near-interface V_O–H defect in the o-HfO$_{2}$(100)/a-SiO$_{2}$ stack, 0.7 Å from interface 1, on the orthorhombic HfO$_{2}$ side by HISS (remark: one site in one model; the passivant doesn't stay bonded at the defect; the defect moves or rebonds away from this site; its depth differs with its charge; the same calculation in HSE06 missed its lab check) -> CTL (+3/+1) relative to the o-HfO$_{2}$ VBM 4.39 eV